Calculated properties

Compound, Symmetry, Theory, Result
CaNpF₆, P6̄m2, DFT-r2SCAN, calculated band gap 1.12 eV
NbBO₄, I4₁/a, DFT-r2SCAN, electronic permittivity by r2SCAN 6.08
Ni₅Be₄B, P4/mmm, DFT-r2SCAN, volume 8.5 Å³ per atom
Cs₂CrI₄, P2₁/m, DFT-PBE, formation energy -0.99 eV per atom